When amorphous Mg2Y2O5 on GaN is calculated with r2SCAN with hybrid band edges (remark: a learned potential made the glass; this method failed a lab check: barrier for electrons), the conduction-edge offset (Mg2Y2O5 relative to GaN) is 1.231 eV. When the FeB4/Ga2AsP(001) interface is calculated with r2SCAN with HSE06 band edges (remark: this method failed its lab check), the barrier height Φ_Bn is 1.06 eV and the barrier height Φ_Bp is 0.75 eV. When O as an interstitial at the interface of NiSi(212) on Si(001) (1.69×10¹⁴ per cm²) is calculated with HSE06 hybrid DFT (remark: another sort of site lies lower; an idealized interface; the same calculation in r2SCAN failed its lab check), the barrier height for electrons (Φ_B,n) is 0.70 eV and the valence-band Schottky barrier is 0.45 eV. When I-42d AgGaTe2(110) covered by Pm-3n Mo3Ga(110) is calculated with r2SCAN+rVV10 with HSE06 band edges (remark: this method failed a lab check: a barrier's change between two metals on one substrate), the barrier height Φ_Bn is 0.35 eV and the barrier height Φ_Bp is 0.71 eV. When the CaSi/ZnTe(110) interface is calculated with r2SCAN with HSE06 band edges (remark: this method failed a lab check: a barrier's change between two contacts on one III–V crystal; this method failed a lab check: a barrier's change between two nitrides or other such compounds on Si or Ge), the barrier height Φ_Bn is 0.45 eV and the barrier height Φ_Bp is 1.51 eV. When P4/nmm AgLaOS(001) covered by I4_1md NbP(001) is calculated with r2SCAN+rVV10 with HSE06 band edges (remark: this method failed a lab check: a barrier's change between two metals on one substrate), the barrier height Φ_Bn is -0.03 eV and the barrier height Φ_Bp is 2.43 eV. We ran r2SCAN with HSE06 band edges on the Er3Si5/ZnTe(110) interface (remark: this method failed a lab check: a barrier's change between two contacts on one III–V crystal; this method failed a lab check: a barrier's change between two nitrides or other such compounds on Si or Ge; 4f levels left out) and found that its barrier height Φ_Bn is 0.79 eV and its barrier height Φ_Bp is 1.17 eV. We ran r2SCAN+rVV10 with HSE06 band edges on Fdd2 Sr3P4(110) covered by Fm-3m HfC(100) (remark: this method failed a lab check: a barrier's change between two metals on one substrate) and found that its barrier height Φ_Bn is 0.87 eV and its barrier height Φ_Bp is 0.63 eV. We ran r2SCAN with HSE06 band edges on V3Si on Si(001), with segregated Ga (remark: this method failed its lab check) and found that its barrier height Φ_Bn is 0.48 eV and its barrier height Φ_Bp is 0.64 eV. When Li2CO3(001) (zabuyelite structure) with an Au(001) overlayer is calculated with r2SCAN+rVV10 with HSE06 band edges, the barrier height Φ_Bn is 4.25 eV. When C2/c SrGa4O7(100) covered by P6_3/mmc Hf(0001) is calculated with r2SCAN+rVV10 with HSE06 band edges (remark: this method failed a lab check: a barrier's change between two metals on one substrate), the barrier height Φ_Bn is 0.51 eV and the barrier height Φ_Bp is 3.87 eV. When SrO(001) (rock salt structure) with a Hf(0001) overlayer is calculated with r2SCAN+rVV10 with HSE06 band edges, the barrier height Φ_Bn is 0.56 eV. We ran r2SCAN+rVV10 with HSE06 band edges on Al-ended LiAlO2(101) (γ-LiAlO2 structure) with an In(101) overlayer and found that its barrier height Φ_Bn is 2.89 eV. When the Hf0.7Nb0.3O1.56N0.39/GaN interface is calculated with r2SCAN with hybrid band edges (remark: a learned potential made the glass; this method failed a lab check: barrier for electrons), the conduction-edge offset (Hf0.7Nb0.3O1.56N0.39 relative to GaN) is 0.779 eV. When the TiZn2/GaN(0001) interface is calculated with r2SCAN with HSE06 band edges (remark: this method failed its lab check), the barrier height Φ_Bn is 0.40 eV and the barrier height Φ_Bp is 2.75 eV. We ran r2SCAN with HSE06 band edges on the TaPd2/Si(110) interface (remark: this method failed its lab check) and found that its barrier height Φ_Bn is 0.55 eV and its barrier height Φ_Bp is 0.57 eV.